DFT results

antipolar orthorhombic (Pbca) Hf0.5Zr0.5O2 with Se on 1.56% of the anion sites (stress-free, one quasi-random Hf16Zr16O63Se cell) was studied in LDA (remark: not checked against measurements), where its pseudocubic short-axis length equals 4.993 Å, its b_pc (a_pc ≤ b_pc ≤ c_pc) equals 5.028 Å and its largest pseudocubic lattice parameter equals 5.215 Å.